Computed values

| formula | symmetry | system | functional | remark | magnetization M [μB per atom] |
|---|---|---|---|---|---|
| trigonal MnNaCs2H6 | P-3m1 | moments aligned in the same direction | BLYP | - | 0.2 |
| triclinic C32H22CuN8O4S4 | P1 | under 4 GPa pressure | r2SCAN+D3(BJ) | - | 0.0 |
| Ba2CoSeO6 | Fm-3m | - | r²SCAN | - | 0.3 |
| MnTiO3-II | - | under 10 GPa pressure | HSE06 | - | 0.0 |
| HoY2O4I | P4/mmm | on the lattice of HoBi2O4I | PBEsol | - | 0.5 |
| orthorhombic Cu3Ag3Co2 | Amm2 | +4.5% shear, axes [010] and [001] | r²SCAN | - | 0.4 |
| hexagonal TiRbBr3 | P6_3/mmc | (11-20)-plane biaxial strain: -2.4% | LDA | - | 0.2 |
| orthorhombic CuCaO2 | Pmmn | - | PBEsol | - | 0.2 |
| tetragonal Ag3Co4 | I4/mmm | keeping the Ir4Ag3 lattice | r²SCAN | - | 1.1 |
| orthorhombic Pd4Pt2Cu2Ru | Imm2 | - | PBEsol | - | 0.3 |
| rhombohedral DyNaSSe | R3m | - | PBEsol | - | 1.2 |
| Fe5Sn | Cmmm | - | PBEsol | - | 1.8 |
| Ni7Ge | P-6m2 | +3.6% biaxial strain in the (0001) plane, other dimensions held | HSE06 | doubtful: the cell isn't fully relaxed | 0.7 |
| Mn4SnSe8 | R-3m | spins alternating (10-10) planes | PBEsol | - | 0.1 |
| hexagonal Nb3MnSi2Sn2 | P-6m2 | - | PBEsol | - | 0.2 |
| tetragonal Al4Nb2Gd | I4/mmm | - | PBEsol | - | 1.0 |